DFT results

Task: estimate the r2SCAN on r2SCAN+rVV10 geometries result for a C atom (in a molecule with no bond to the surface; bonded to 3 H and N; one of 6 alike) of intact adsorbed ZrCp(NMe2)3 on amorphous SiO$_2$ surface at a coverage of 4.1 OH per nm² (coverage 0.69 per nm²) (remark: one small patch, and a learned potential made the glass; the surface is metastable, as it has a lower form; at best metastable, as a reacted form is lower).
Answer: ground-state QTAIM charge of C 0.44 e, final-state partial charge on C from Bader analysis, including the charge of the core hole -0.74 e, ΔN$_{Bader}$ of the adsorbate (core-hole state minus ground state, overestimates charge transfer) 0.05 and initial-state ΔBE(C 1s) range across like atoms (max − min) 0.30 eV